SnC$_{2}$N$_{2}$S$_{2}$ [P-1], As-for-S substitution (site 1 of 2), substituted fraction x = 1/8 by HLE16 => net spin magnetisation per cell 0.996 Bohr magnetons, maximum spin magnetic moment on a single atom 0.465 Bohr magnetons
ilmenite-type magnesium metastannate [R-3] by DFT (r2SCAN) => B$_{0}$ 162 GPa
Pd6Cu5Ge, (010) film, about 13 Å thick (on the ordered crystal's own axes) by DFT (r2SCAN) => vacuum work function 4.78 eV
Al$_{6}$Cu$_{2}$NiPt [P3m1], neutral Al vacancy (site 3 of 6), 30-site supercell by HSEsol => DOS within ~0.4 eV of E$_{F}$ 0.189 states/eV per atom
MoPd6Al [P4/mmm], Pb substituting for Mo, 1 in 4 by DFT (LDA) => DOS within ~0.4 eV of E$_{F}$ 0.663 states/eV per atom, net spin magnetisation per cell 0.005 Bohr magnetons, maximum spin magnetic moment on a single atom 0.001 Bohr magnetons
Ga$_{2}$Ni$_{2}$LaMg(11-20) surface [P-3m1], film 8.4 angstroms in thickness by DFT-PBEsol => vacuum work function 3.93 eV
CuPd$_{2}$Mg [I4/mmm], Au-for-Pd substitution (site 1 of 2), substituted fraction x = 1/16 by BEEF-vdW => DOS within ~0.4 eV of E$_{F}$ 0.251 states/eV per atom
PbZn$_{3}$Se$_{4}$ [Pm-3m] by optB88-vdW (remark: doubtful: it includes the strain energy of another functional's geometry) => formation energy per atom -0.37 eV atom⁻¹